Computed values

| Formula | Space group | Functional | Remark | Energy relative to the R-3m phase [meV atom⁻¹] |
|---|---|---|---|---|
| ordered Hf0.5Zr0.5O2 | I41/a | vdW-DF-cx | doubtful: it includes the strain energy of another functional's geometry | -21.20 |
| wurtzite Si0.5Ge0.5 | P63mc | r2SCAN+SOC | doubtful: it includes the strain energy of another functional's geometry | 20.98 |
| ordered Mg0.75Zn0.25O | Pm-3m | r2SCAN | - | -3.09 |
| ordered Si0.5Sn0.5 | Fm-3m | SCAN | doubtful: it includes the strain energy of another functional's geometry | 213.9 |
| CdCl2 | P-3m1 | TPSS | doubtful: it includes the strain energy of another functional's geometry | 2.01 |